Computed values

niobium gallium carbide (Nb$_{3}$Ga$_{2}$C) (space group P4$_{1}$32, no. 213) by r²SCAN+D3(BJ) => volume per atom 14.4 A^3/atom